DFT results

Formula, Symmetry, System, Theory, Remark, Result
HoAuGe, P6_3mc, positive charge carriers (holes), HSE06, -, Seebeck coefficient at 900 K (doping 1e+18 per cm³) -24 μV/K; Seebeck coefficient at 900 K (doping 1e+19 per cm³) -22 μV/K; Seebeck coefficient at 900 K (doping 1e+20 per cm³) -8 μV/K
Ta2Co2AlSb, I-42d, positive charge carriers (holes), r2SCAN + spin-orbit coupling, "The undoped crystal's own electrons and holes change the coefficient by 10 μV/K or more up to 10¹⁹ per cm³ at 900 K, and the second set's often at heavier doping and lower temperature too. Those values hang on the gap, and on giving electrons and holes the same relaxation time. HSE06 gives these bands a gap of 1.31 eV", Seebeck coefficient at 900 K (doping 1e+18 per cm³) 319 μV/K; Seebeck coefficient at 900 K (doping 1e+19 per cm³) 597 μV/K; Seebeck coefficient at 900 K (doping 1e+20 per cm³) 412 μV/K; Seebeck coefficient at 900 K (doping 1e+21 per cm³) 229 μV/K
thallium manganese chloride, Pnma, -, r2SCAN+U+rVV10, -, "rms displacement at 298 K (Tl, a) 0.179 Å; rms displacement at 298 K (Tl, b) 0.150 Å; rms displacement at 298 K (Tl, c) 0.161 Å; rms displacement at 298 K (Mn, a) 0.139 Å; rms displacement at 298 K (Mn, b) 0.113 Å; rms displacement at 298 K (Mn, c) 0.134 Å"
KB5O6(OH)4·2H2O, Aea2, -, r2SCAN+rVV10 and r2SCAN, -, strongest infrared line 2988 cm-1; strongest infrared line's intensity 4818 km/mol; total infrared intensity 26437 km/mol; highest polar longitudinal frequency 3557 cm-1
Ca5In2Sb6, Pbam, -, r2SCAN+rVV10, without LO-TO splitting, top optical phonon 222 cm⁻¹
aluminogermanate sodalite Li4Al3Ge3O12I, -, at a temperature of 600 K, r²SCAN, -, lattice thermal conductivity 3.2 W/(m K); isotopically pure lattice thermal conductivity 3.2 W/(m K); lattice thermal conductivity in 100 nm grains 2.2 W/(m K); lattice thermal diffusivity 1.2 mm²/s; isochoric heat capacity 2.57 MJ/(m³ K); heat capacity weighted anharmonic linewidth percent of frequency 3.3
niobium dioxyfluoride, Cc, -, r²SCAN, -, electronic permittivity 4.26; ionic permittivity 45.6; refractive index 2.06; birefringence 0.341; reflectance below the gap 0.120; electronic polarisability 7.36 Å³ per formula unit
MgV2O4, I4_1/a, -, r2SCAN+U, -, vibrational free energy (50 K) 74 meV/atom; vibrational free energy (100 K) 73 meV/atom; vibrational free energy (200 K) 68 meV/atom; vibrational free energy (298 K) 56 meV/atom; vibrational free energy (600 K) -15 meV/atom; vibrational free energy (1000 K) -164 meV/atom
rubidium hexafluorobismuthate, R-3, negative charge carriers (e⁻), r2SCAN + spin-orbit coupling, -, highest power factor over relaxation time (300 K) 4.1 ×10¹⁰ W/(m K² s); highest power factor over relaxation time (600 K) 9.9 ×10¹⁰ W/(m K² s); highest power factor over relaxation time (900 K) 14 ×10¹⁰ W/(m K² s)
germanium(IV) sulfide, I-42d, at a temperature of 300 K, r²SCAN, -, median free path (heat carriers) 37 nm; median speed (heat carriers) 2.1 km/s; median lifetime (heat carriers) 16 ps
copper(I) tetracyanoborate, P-43m, -, r²SCAN, signs depend on the cell's orientation, Pockels coefficient (r41) 8.65 pm/V
strontium niobium oxynitride, Ima2, positive charge carriers (holes), r2SCAN + spin-orbit coupling, "The undoped crystal's own electrons and holes change the coefficient by 10 μV/K or more up to 10¹⁹ per cm³ at 900 K, and the second set's often at heavier doping and lower temperature too. Those values hang on the gap, and on giving electrons and holes the same relaxation time. r2SCAN usually makes a gap too narrow. HSE06 gives these bands a gap of 1.37 eV", Seebeck coefficient at 600 K (doping 1e+18 per cm³) 651 μV/K; Seebeck coefficient at 600 K (doping 1e+19 per cm³) 455 μV/K; Seebeck coefficient at 600 K (doping 1e+20 per cm³) 258 μV/K; Seebeck coefficient at 600 K (doping 1e+21 per cm³) 79 μV/K
La3YO6, Ia-3, positive charge carriers (holes), r2SCAN + spin-orbit coupling, -, Seebeck coefficient at 600 K (doping 1e+18 per cm³) 680 μV/K; Seebeck coefficient at 600 K (doping 1e+19 per cm³) 482 μV/K; Seebeck coefficient at 600 K (doping 1e+20 per cm³) 289 μV/K; Seebeck coefficient at 600 K (doping 1e+21 per cm³) 120 μV/K
BaCuN, C2/c, -, HSE06 + spin-orbit coupling, -, undoped Seebeck coefficient (300 K) -551 μV/K; undoped Seebeck coefficient (600 K) -340 μV/K; undoped Seebeck coefficient (900 K) -263 μV/K
211 MAX phase Ta2AlC, -, at a temperature of 300 K, r²SCAN, -, median speed (heat carriers along the worst direction) 2.1 km/s; median lifetime (heat carriers along the worst direction) 53 ps
AgAlP2S6, C2, positive charge carriers (holes), r2SCAN + spin-orbit coupling, -, Seebeck coefficient at 600 K (doping 1e+18 per cm³) 682 μV/K; Seebeck coefficient at 600 K (doping 1e+19 per cm³) 484 μV/K; Seebeck coefficient at 600 K (doping 1e+20 per cm³) 295 μV/K; Seebeck coefficient at 600 K (doping 1e+21 per cm³) 131 μV/K